First-principles data

Within GGA-PBEsol, fluorine impurity at the CSL Σ3 (111)[1-10] symmetric tilt boundary in face-centred cubic iridium (solute coverage of one atom per 0.77 nm²) (remark: the same calculation in r2SCAN missed its lab check) is found to have an E_seg at the most favorable segregation site, relative to a substitutional site in bulk Ir (negative if bound) of -0.30 eV.
Within RPBE, interfacial Th in the Ir(111)/Ti-TiN(111) coincidence interface (Ti-terminated TiN) (area per solute 1.02 nm², supercell with 16:13 surface cells, rotation angle 13.9°, in-plane strains in TiN of 0.8% and 0.8%) (remark: not checked against measurements; an idealized interface, with no sites tried inside the TiN) is found to have an E_seg at the most favorable segregation site, relative to a substitutional site in bulk Ir (negative if bound) of -0.63 eV.